Simulation summary

- Ge-Si bond breaking by H2O, with assistance from NH3, in the water-solvated Ge(OH)3-SiH3 cluster model of SiGe, plus 3 explicit H2O, etchant conc. 1 M, proceeding associatively: LC-ωPBE-D3(BJ)/SMD//B3LYP-D4 (remark: this method missed its lab check; the change with temperature is unreliable; ωB97M-V's barriers for Ge and SiGe are far above those from measured etch rates) log10 of the Eyring rate constant per bond (s⁻¹) at 80 °C and 1 M etchant -7.8
- aqueous HF2⁻ etching of the Si–O bond of Si(OH)3-OC(O)CH3 (cluster model of deposited SiO2), plus 3 explicit H2O, etchant conc. 1 M, proceeding associatively: ωB97M-V/C-PCM//B3LYP-D4 (remark: this method missed its lab check; the change with temperature is unreliable) log10 of the Eyring rate constant per bond (s⁻¹) at 80 °C and 1 M etchant 7.1
- Si nitride Si-N scission by H3PO4 (SiF3-NHSi(NH2)3 cluster, aqueous phase), plus 3 explicit H2O, etchant conc. 1 M, proceeding associatively: PBE0-D3(BJ)/SMD//B3LYP-D4 (remark: this method missed its lab check; the change with temperature is unreliable; ωB97M-V's Si-N barriers are far below those from measured etch rates) log10 of the Eyring rate constant per bond (s⁻¹) at 80 °C and 1 M etchant 7.7, log10 of the Eyring rate constant per bond (s⁻¹) at 160 °C and 1 M etchant 8.6
- hydrolysis of the Si–C bond of Si(OH)3-CH3 (a low-k organosilicate cluster model) in aqueous solution, cluster + 6 explicit waters, pure water medium, dissociative: PBE0-D3(BJ)/SMD//B3LYP-D4 (remark: this method missed its lab check; the change with temperature is unreliable) log10 of the reaction rate per bond in 1/s from the Eyring equation for pure water at 80 °C -15.5, log10 of the reaction rate per bond in 1/s from the Eyring equation for pure water at 160 °C -12.1
- H3O⁺-mediated Si–O bond hydrolysis in Si(OH)3–OSi(OH)2F (SiO2 cluster model) in aqueous solution, plus 3 explicit H2O, etchant conc. 1 M, proceeding associatively: r2SCAN-D4/SMD//B3LYP-D4 (remark: this method missed its lab check; the change with temperature is unreliable; a structure keeps a stray imaginary mode; probably too high, as the hydronium must stay beside the bond) log10 of the Eyring rate constant per bond (s⁻¹) at 80 °C and 1 M etchant -1.0, log10 of the Eyring rate constant per bond (s⁻¹) at 160 °C and 1 M etchant -0.5
- Si–O bond cleavage in SiH3–OSiH3 (HSQ cluster model) by OH⁻ in aqueous solution, plus 3 explicit H2O, etchant conc. 1 M, proceeding associatively: ωB97M-V/C-PCM//B3LYP-D4 (remark: this method missed its lab check; the change with temperature is unreliable) log10 of the Eyring rate constant per bond (s⁻¹) at 80 °C and 1 M etchant 6.9
- aqueous cleavage of the Ge-O bond of Ge(GeH3)3-OH (a cluster model of germanium) by F⁻, plus 3 explicit H2O, etchant conc. 1 M, proceeding associatively: ωB97M-V/SMD//B3LYP-D4 (remark: this method missed its lab check; rough, as its top isn't a saddle) log10 of the Eyring rate constant per bond (s⁻¹) at 25 °C and 1 M etchant -0.7, common logarithm of the per-bond second-order rate constant k2 in L mol⁻¹ s⁻¹ (Eyring theory, 25 °C, infinite dilution) -0.7
- attack by two HF(aq) on the SiN_x model cluster Si(NH2)F2-NHSiH3 with rupture of the Si–N bond, explicit solvation by 3 extra waters, 1 molar etchant in preassociated form, associative channel: LC-ωPBE-D3(BJ)/SMD//B3LYP-D4 (remark: this method missed its lab check; the change with temperature is unreliable; probably overstates the barrier, as another protonated group would leave first; rough, as its top isn't a saddle; ωB97M-V's Si-N barriers are far below those from measured etch rates) log10(k_Eyring/s⁻¹) per bond at 80 °C with 1 mol/L pre-associated etchant 5.0
- the aqueous cleavage of the Si-O bond of SiF3-OSi(OH)3 (a cluster model of SiO2) by acetic acid, 3 further explicit waters, etchant at 1 mol/L, associative path: r2SCAN-D4/SMD//B3LYP-D4 (remark: this method missed its lab check; the change with temperature is unreliable) log10 of the Eyring rate constant per bond (s⁻¹) at 80 °C and 1 M etchant 4.9
- the aqueous cleavage of the Si-H bond of SiH(GeH3)2-H (a cluster model of SiGe) by HF2⁻ with NH4⁺, 3 further explicit waters, etchant at 1 mol/L, its parts already together, associative path: ωB97M-V/C-PCM//B3LYP-D4 (remark: this method missed its lab check; the change with temperature is unreliable) log10(k_Eyring/s⁻¹) per bond at 80 °C with 1 mol/L pre-associated etchant -1.9
- wet-etch step in which H3PO4 in water breaks the Si-O bond of the SiO2 cluster model Si(OH)2F-OSiH3, plus 6 explicit H2O, etchant conc. 1 M, proceeding associatively: ωB97M-V/C-PCM//B3LYP-D4 (remark: this method missed its lab check; the change with temperature is unreliable) log10 of the Eyring rate constant per bond (s⁻¹) at 80 °C and 1 M etchant 0.4, log10 of the Eyring rate constant per bond (s⁻¹) at 160 °C and 1 M etchant 0.6
- the aqueous cleavage of the In-N bond of In(NH2)2(NH3)-NHIn(NH2)2(NH3) (a cluster model of InN) by HF2⁻, 3 further explicit waters, etchant at 1 mol/L, a path on which the metal first binds the new group: PBE0-D3(BJ)/SMD//B3LYP-D4 (remark: this method missed its lab check; the change with temperature is unreliable; the metal has fewer neighbors than in many solids, so may react far more easily than its film; the metal may hold too few waters; ωB97M-V's barriers on metals are below measured ones; forms with a further bridge, which can be much lower, were left out) log10 of the Eyring rate constant per bond (s⁻¹) at 80 °C and 1 M etchant 5.1